Calculated properties

Hg$_{2}$Al (space group P6$_{3}$mc, no. 186) | DFT-PBEsol | computed electronic band gap: 0.00 eV
Mo$_{2}$TaNbC$_{4}$ (space group Pmm2, no. 25) | DFT-r2SCAN | E$_{form}$: -0.31 eV/atom
Pd$_{2}$AuZn$_{3}$ (space group P4/mmm, no. 123), +1.5% (001) biaxial strain | PET-OMAD-S (machine-learned potential) (remark: without LO-TO splitting) | highest Γ-point phonon frequency: 199 cm-1
Y4PdZn (space group P4/mmm) | DFT (LDA) | average DOS within approximately ±0.2 eV of the Fermi level: 1.209 states/eV per atom